* a free-standing (100) film of 6 cation layers cut from monoclinic (P21/c) ZrO2, with 1 × (O replaced by 2 Cl) on each face per 28 Å² cell: HSE06 on r2SCAN+rVV10 geometries (remark: not checked against measurements; the k-mesh can miss a band edge) E_vac − E_VBM averaged over both surfaces 8.47 eV, electron affinity E_vac − E_C (avg. of both sides) 4.29 eV, calculated bandgap energy (counting any surface states) 4.2 eV
* free-standing rutile (P42/mnm) SnO2(001) slab with 5 cation layers, before adsorption: one-shot HSE06 on r2SCAN+rVV10 orbitals and geometries (remark: not checked against measurements; the k-mesh can miss a band edge) E_vac − E_VBM averaged over both surfaces 7.58 eV
* t-HfO2 (101) slab in vacuum (P42/nmc, 3 cation layers), indexed with a = 3.6 Å, b = 3.6 Å, c = 5.2 Å, coverage of 4 H2O per 45 Å² on each surface: r2SCAN+rVV10 (remark: the same calculation in HSE06 missed its lab check; it may have no barrier to the lower form; sensitive to the arrangement of H; only metastable; the k-mesh can miss a band edge) mean bulk-based ionization potential (IP) of the top and bottom surfaces 5.75 eV
* t-Hf0.5Zr0.5O2 (101) slab in vacuum (P42/nmc, 3 cation layers), clean slab, Hf and Zr on alternating planes, indexed to a 3.6 × 3.6 × 5.2 Å bulk cell: r2SCAN+rVV10 (remark: not checked against measurements; it may have no barrier to the lower form; only metastable; the k-mesh can miss a band edge) ionisation energy on the higher-vacuum-level side 7.17 eV, ionization energy of the surface with the lower vacuum level 7.13 eV, electron affinity E_ea of the termination with the higher vacuum energy 2.76 eV, electron affinity E_ea of the termination with the lower vacuum energy 2.71 eV, calculated bandgap energy (counting any surface states) 4.4 eV
* freestanding (0001)-oriented α-Al2O3 (corundum structure, R-3c) film 7 cation layers thick, indexed on a 4.8 × 4.8 × 13.0 Å cell, 2×2 cell, bare, doped with 1 Y for Al per 78 Å² cell, dopants in the second cation layer: r2SCAN+rVV10 (remark: not checked against measurements; the k-mesh can miss a band edge) ionisation potential of the dopant-side surface 6.33 eV, ionization energy at the surface far from the dopants 6.53 eV, electron affinity χ on the dopant side 1.32 eV, χ (surface far from the dopants) 1.51 eV, calculated bandgap energy (counting any surface states) 5.0 eV
* a free-standing (001) film of 5 cation layers cut from α-PbO2-type (Pbcn) GeO2, indexed on a 4.3 × 5.3 × 4.8 Å cell, bare: one-shot HSE06 on r2SCAN+rVV10 orbitals and geometries (remark: this method missed its lab check; the k-mesh can miss a band edge) mean bulk-based ionization potential (IP) of the top and bottom surfaces 9.90 eV
* free-standing rutile (P42/mnm) TiO2(110) slab with 6 cation layers, before adsorption: one-shot HSE06 on r2SCAN+rVV10 orbitals and geometries (remark: this method missed its lab check; the k-mesh can miss a band edge) mean bulk-based ionization potential (IP) of the top and bottom surfaces 8.15 eV
* unsupported w-GaN(10-10) film (P6_3mc, 4 cation layers), before adsorption: HSE06 on r2SCAN+rVV10 geometries (remark: not checked against measurements; the k-mesh can miss a band edge) E_vac − E_VBM averaged over both surfaces 6.29 eV, electron affinity E_vac − E_C (avg. of both sides) 3.52 eV, calculated bandgap energy (counting any surface states) 2.8 eV
* unsupported slab model of β-Ga2O3(100) built from 6 cation layers of the C2/m crystal, indices based on a 12.2 × 3.0 × 5.8 Å unit cell, 2×1 supercell, coverage of 1 H2O per 35 Å² on each side: r2SCAN+rVV10 (remark: the same calculation in HSE06 missed its lab check; sensitive to the arrangement of H; the k-mesh can miss a band edge) mean bulk-based ionization potential (IP) of the top and bottom surfaces 6.55 eV
* a free-standing (001) film of 6 cation layers cut from polar orthorhombic (Pca21) HfO2, polar axis c, 1×2 cell, with 2 × (OH⁻ added on the positive face and H⁺ added on the negative face), doped with 2 Nd for Hf and 1 O vacancy per 52 Å² cell, dopants in the outermost cation layer at the polarization's negative face: r2SCAN+rVV10 (remark: not checked against measurements; sensitive to the arrangement of H; the k-mesh can miss a band edge; 4f levels left out) ionization potential of the positively poled surface 6.67 eV, IP (P⁻ surface) 5.30 eV, electron affinity χ of the positively poled surface 2.40 eV, electron affinity (negative polarization face) 1.03 eV, calculated bandgap energy (counting any surface states) 4.3 eV